| compound | space group | case | method | remark | ΔE_sub [eV] |
|---|---|---|---|---|---|
| tetragonal LaPd2Ge2 (lanthanum palladium germanide) | I4/mmm | La-site Zr, 1 in 5 | rVV10 | doubtful: it includes the strain energy of another functional's geometry | 1.78 |
| trigonal MoP (molybdenum phosphide) | P3m1 | P-site S, under -0.8% of biaxial strain in the (0001) plane, 1 in 18 | PBEsol | doubtful: it includes the strain energy of another functional's geometry | 0.44 |
| Hf3C2N | I4/mmm | Zr substituting for Hf (next to 2 C and 4 N), 1 in 15 | revTPSS | doubtful: it includes the strain energy of another functional's geometry | 0.09 |
| monoclinic Hf3ZrSe5Te3 | Pm | Se-site P (site 2 of 5), 1 in 10 | PBE+D3(BJ) | - | 1.48 |